Calculated properties

We ran PBEsol (partly with r²SCAN force constants) + T-matrix on interstitial Fe (Feᵢ) in boron nitride (#216) (charge -1, 1 unpaired electron) (remark: not checked against measurements; the defect's scattering is probably a little low; a charged defect's resonance can depend on the cell's size; leaves out scattering by the defect's spin or reorientation; from a small supercell, whose images affect the defect strongly; sensitive to a small gap between the defect's levels) and found that its lowest-lying phonon scattering resonance frequency, phase-shift derived, sharp or broad is 3.6 THz.
When interstitial Cl (Clᵢ) in 3C-silicon carbide (charge +1) is calculated with PBEsol (partly with r²SCAN force constants) + T-matrix (remark: not checked against measurements; the defect's scattering is probably a little low; a charged defect's resonance can depend on the cell's size; from a small supercell, whose images affect the defect strongly), the lowest-lying phonon scattering resonance frequency, phase-shift derived, sharp or broad is 4.4 THz.